Computed values

β-Sn (space group I41/amd), +1.6% biaxial strain in the (001) plane; WC; resistivity times mean free path, ρλ (in the basal plane): 7.863 10⁻¹⁶ Ω m²; resistivity times mean free path, ρλ (along c): 9.349 10⁻¹⁶ Ω m²; mean in-plane stress, positive in tension: 1.291 GPa
AlB2-type scandium diboride; GGA-PBEsol; resistivity times mean free path, ρλ (in the basal plane): 9.124 10⁻¹⁶ Ω m²; resistivity times mean free path, ρλ (along c): 11.14 10⁻¹⁶ Ω m²